DFT results

Cs2NaAlCl6 (Fm-3m); GGA-PBEsol; lattice constant a 10.21 Å; density 3.300 g/cm³; mean distance to the nearest neighbour 2.634 Å; shortest distance from Cl to its first shell of neighbours 2.335 Å; longest distance from Cl to its first shell of neighbours 2.335 Å
BC2N (Pmm2), -0.75% biaxial strain in the (100) plane; GGA-PBE; lattice constant a 2.541 Å; lattice constant b 2.547 Å; lattice constant c 3.617 Å; density 3.464 g/cm³; mean distance to the nearest neighbour 1.548 Å; shortest distance from C to its first shell of neighbours 1.527 Å
Fe7Co (Im-3m); GGA-PBEsol; lattice constant a 5.587 Å; density 8.565 g/cm³; mean distance to the nearest neighbour 2.419 Å
Sr3MnNiO6 (C2/c); PBE+U; lattice constant a 9.085 Å; lattice constant b 9.682 Å; lattice constant c 6.759 Å; β of the conventional cell 93.60 °